First-principles data

monoclinic HfO2 in P21/c, In on Hf's site next to Sr on Hf's site by HSE (remark: the host may rearrange around In_Hf–Sr_Hf(+2); shallow levels aren't counted) → max. stable charge state 2 e